First-principles data

| Formula | Space group | System | Functional | Remark | Result |
|---|---|---|---|---|---|
| Ti$_{2}$TaMo$_{2}$ | R-3m, #166 | (0001) face, 9.2 Å thick layer | PBEsol | - | D(E) averaged from about 0.2 eV below to about 0.2 eV above E$_{F}$ 1.279 states/eV per atom |
| Ta$_{8}$Cr | I4/mmm, #139 | (110) face, 13.8 Å thick layer | vdW-DF3-opt2 | doubtful: it includes the strain energy of another functional's geometry | specific surface energy 2.6 J m⁻² |
| PdAuIn2 | P4/mmm | - | HSE06 | - | calculated E$_{g}$ 0.0 eV |
| SrMg$_{5}$In$_{2}$ | Immm, #71 | (010) face, 4.3 Å thick layer | r²SCAN+D3(BJ) | - | specific surface energy 0.8 J m⁻² |
| MgRuNiAl | F-43m | - | PBEsol | - | formation enthalpy -0.3 eV atom⁻¹ |
| PbGe$_{3}$Si$_{4}$C$_{4}$Sn$_{4}$ | C2, #5 | - | SevenNet-0 (machine-learned potential) | - | highest zone-center phonon frequency of the computed cell 716.1 cm⁻¹ |
| TaMo$_{3}$ | Immm, #71 | - | r2SCAN | - | unit-cell parameter a 4.503 Å; unit-cell edge length b 4.497 Å; unit-cell parameter c 6.368 Å; calculated density 12.07 g cm⁻³; avg. NN distance r$_{NN}$ 2.755 Å; avg. distance from Ta to its 8 NNs 2.756 Å |
| Hf$_{3}$Se$_{4}$ | C2/m, #12 | (001) face, 11.8 Å thick layer | HISS | doubtful: it includes the strain energy of another functional's geometry | specific surface energy 1.3 J m⁻² |
| full-Heusler Co$_{2}$MnGa | - | rhenium substitutional on gallium, x_Re = 12.5% | N12 | doubtful: the average over energy may be far from the value at the Fermi level itself, and can even change the other way | spin polarization near E$_{F}$ 58.92 % |
| Ba2LaO3 | Immm | - | r2SCAN | - | formation enthalpy -2.9 eV atom⁻¹ |
| WVO$_{4}$ | Pmn2$_{1}$, #31 | - | r2SCAN | - | D(E) averaged from about 0.4 eV below to about 0.4 eV above E$_{F}$ 0.310 states/eV per atom; spin polarization near E$_{F}$ 45.31 %; max. atomic spin moment m$_{s}$ 1.467 μB |
| LiNbO3-type zinc metatitanate | R3c, #161 | copper substitutional on zinc, site fraction 1/8 | SCAN+rVV10 | doubtful: it includes the strain energy of another functional's geometry | substitution energy 2.0 eV |